- HfZr3O8 (P1): r2SCAN+D3(BJ)-ATM (remark: doubtful: it includes the strain energy of another functional's geometry) formation energy referenced to the Pca21 phases of HfO$_2$ and ZrO$_2$ 0.097 meV atom⁻¹
- MgZrIrIn (No. 216): DFT-LDA CBM effective mass 1.06 m_e
- cesium hexafluoroiodate(V) (CsIF$_6$) (No. 148), ε$_{biax}$ = -2% in the (10$\bar{1}$0) plane: r2SCAN meta-GGA total energy per atom referenced to zero strain 1.595 meV atom⁻¹, average in-plane stress (σ$_{xx}$ + σ$_{yy}$)/2 (tensile > 0) -0.709 GPa
- SnSiSe$_3$ (No. 148): HSE06 hybrid DFT computed band gap 0.72 eV
- ZrTiAs$_2$ (No. 164): PET-OMat-S (machine-learned potential) lowest zone-center optical phonon frequency (negative if imaginary) 73.36 cm-1
- BaLa$_2$ZnSe$_5$ (No. 140): r2SCAN meta-GGA enthalpy of formation -2.03 eV per atom
- Ca3NF3 (Pm-3m): PET-MAD-S 1.6 (machine-learned potential) bulk modulus B 82 GPa
- Co$_2$Pt$_2$CuAl (No. 99): optB86b-vdW magnetic moment 0.54 μB/atom
- Sn5Si3 (P-43m): GW (G0W0 from HSE06) computed band gap 0.43 eV
- Ba2Sr7CaMg2 (I4mm): MACE-MPA-0 (machine-learned potential) enthalpy of formation -0.01 eV per atom
- In$_4$AlAs$_3$Sb$_2$ (No. 160), ε$_{biax}$ = +1.5% in the (0001) plane: GGA-PBEsol lowest zone-center optical phonon frequency (negative if imaginary) 27.19 cm-1
- Rb$_2$KIrBr$_6$ (No. 225): PBE0-1/3 atomic volume 34.8 Å³ per atom